First-principles data

TaNb2P3 (Immm) was studied in LAK, where its DOS near E_F (about ±0.2 eV) equals 0.615 states/eV per atom. Within LDA, a sheet of ZrTe2 (+0.5% uniaxial strain along a shortest lattice vector) is found to have a DOS near E_F (about ±0.2 eV) of 0.309 states/eV per atom, an energy relative to the unstrained structure of 0.233 meV/atom and a 2D uniaxial stress σ (positive in tension) of 0.228 N/m. MnBi2P2I2 (R-3m) was studied in LDA (VWN) (remark: doubtful), where its DOS near E_F (about ±0.2 eV) equals 0.200 states/eV per atom and its spin polarization near the Fermi level equals -14.84 %. Within PBEsol, tantalum (Im-3m) is found to have a DOS near E_F (about ±0.2 eV) of 1.309 states/eV per atom, a ⟨v_F⟩ of 6.114 10⁵ m/s, a G_H of 73.04 GPa, an aggregate Young's modulus Y (VRH) of 196.3 GPa, an elastic modulus C11 of 288.6 GPa and an elastic modulus C12 of 169.2 GPa. When it is measured, the shear modulus is 69 GPa (0 K), the Young's modulus is 186 GPa (wire), the C11 is 265 GPa (bcc, single crystal, 300 K, ultrasonic wave velocity) and the C12 is 154.5 GPa (bcc, 298 K). Within vdW-DF-cx, HfWMo2N4 (P2/m) (+1.5% biaxial strain in the (100) plane) is found to have a DOS near E_F (about ±0.2 eV) of 0.450 states/eV per atom. Cr3Si-type Nb3Rh was studied in WC, where its DOS near E_F (about ±0.2 eV) equals 0.776 states/eV per atom. SnHgSeTe (Pm) was studied in vdW-DF (remark: doubtful: the k-mesh, or the interpolation on it, may be too coarse), where its DOS near E_F (about ±0.2 eV) equals 0.361 states/eV per atom. PdGa2 (I4/mcm) was studied in PBE, where its DOS near E_F (about ±0.2 eV) equals 0.400 states/eV per atom. Within PBEsol, Sr2Zr2Se3Te3 (Amm2) is found to have a DOS near E_F (about ±0.2 eV) of 0.194 states/eV per atom. Within r2SCAN, HfMoN2 (Pnnm) is found to have a DOS near E_F (about ±0.2 eV) of 0.412 states/eV per atom. TaMoSe4 (P-6m2) (+1.6% uniaxial strain along [11-20]) was studied in LDA, where its DOS near E_F (about ±0.2 eV) equals 0.439 states/eV per atom. FeCoGeSi (P2_1) was studied in PBE (remark: doubtful), where its DOS near E_F (about ±0.2 eV) equals 0.351 states/eV per atom and its spin polarization near the Fermi level equals -46.16 %. Within PBE, Ta2Nb3C5 (P-6m2) is found to have a DOS near E_F (about ±0.2 eV) of 0.779 states/eV per atom. Within r2SCAN, TiTaRu2 (Fm-3m) (on the lattice of TiTaMo2) (remark: doubtful) is found to have a DOS near E_F (about ±0.2 eV) of 0.897 states/eV per atom. Ag5CuIn2 (Pmm2) (+1% uniaxial strain along [010]) was studied in PBE, where its DOS near E_F (about ±0.2 eV) equals 0.341 states/eV per atom, its energy relative to the unstrained structure equals 0.517 meV/atom and its stress along the uniaxial loading direction (positive for tension) equals 0.601 GPa. Within PBEsol, Ag4AsF (R-3m) (on the lattice of Na4AsF) is found to have a DOS near E_F (about ±0.2 eV) of 0.199 states/eV per atom. Within LDA, NbW (Cmmm) is found to have a DOS near E_F (about ±0.2 eV) of 0.634 states/eV per atom and a ⟨v_F⟩ of 7.429 10⁵ m/s. TaSi3C2Ge2 (Pm) was studied in PBEsol, where its DOS near E_F (about ±0.2 eV) equals 0.294 states/eV per atom. Within LDA, BaSrSi4 (P2/m) (+1.5% biaxial strain in the (010) plane) is found to have a DOS near E_F (about ±0.2 eV) of 0.257 states/eV per atom, an energy relative to the unstrained structure of 3.714 meV/atom and a mean biaxial stress (tension positive) of 1.708 GPa. RuIrSi4 (R-3m) was studied in PBE, where its DOS near E_F (about ±0.2 eV) equals 0.545 states/eV per atom. Within PBE, Mg2Cd (Cmcm) (+0.8% uniaxial strain along [010]) is found to have a DOS near E_F (about ±0.2 eV) of 0.324 states/eV per atom, an energy relative to the unstrained structure of 0.250 meV/atom and a stress along the uniaxial loading direction (positive for tension) of 0.551 GPa. Hf3Nb2N5 (R-3m) (+1% uniaxial strain along [1-100], other dimensions held) was studied in PBEsol, where its DOS near E_F (about ±0.2 eV) equals 0.355 states/eV per atom, its energy relative to the unstrained structure equals 1.715 meV/atom and its stress along the uniaxial loading direction (positive for tension) equals 5.006 GPa. SnGe3 (R3m) (-0.5% uniaxial strain along [11-20]) was studied in LDA, where its DOS near E_F (about ±0.2 eV) equals 0.040 states/eV per atom, its energy relative to the unstrained structure equals 0.204 meV/atom and its stress along the uniaxial loading direction (positive for tension) equals -0.519 GPa. Within PBEsol, Heusler Ni2MgIn (Fm-3m) is found to have a DOS near E_F (about ±0.2 eV) of 0.619 states/eV per atom and a ⟨v_F⟩ of 5.614 10⁵ m/s. Within PBE, CoFe2 (Fmmm) is found to have a DOS near E_F (about ±0.2 eV) of 0.663 states/eV per atom, a ⟨v_F⟩ of 3.894 10⁵ m/s, a spin polarization near the Fermi level of -41.02 % and a maximum spin magnetic moment on a single atom of 2.523 μB. nickel monosilicide (Pm-3m) (on the lattice of NiGa) was studied in PBE, where its DOS near E_F (about ±0.2 eV) equals 0.416 states/eV per atom and its maximum spin magnetic moment on a single atom equals 0.000 μB. Within PW91, beta-ditantalum nitride is found to have a DOS near E_F (about ±0.2 eV) of 0.347 states/eV per atom. GeSiCSn (Pmm2) (at 5 GPa) was studied in rSCAN, where its DOS near E_F (about ±0.2 eV) equals 0.241 states/eV per atom and its ⟨v_F⟩ equals 8.995 10⁵ m/s. Within PBE, TaWAl6 (C2/m) is found to have a DOS near E_F (about ±0.2 eV) of 0.390 states/eV per atom. WGeSi (I4mm) (at 6 GPa) was studied in PBEsol, where its DOS near E_F (about ±0.2 eV) equals 0.144 states/eV per atom and its ⟨v_F⟩ equals 5.188 10⁵ m/s. A nanosheet of PbCrTe3 was studied in PBEsol, where its DOS near E_F (about ±0.2 eV) equals 0.461 states/eV per atom, its spin polarization near the Fermi level equals -0.59 % and its maximum spin magnetic moment on a single atom equals 2.883 μB. cubic Laves phase ZrZn2 (-3% uniaxial strain along [001]) was studied in optB88-vdW, where its DOS near E_F (about ±0.2 eV) equals 1.214 states/eV per atom, its energy relative to the unstrained structure equals 7.966 meV/atom and its stress along the uniaxial loading direction (positive for tension) equals -5.409 GPa.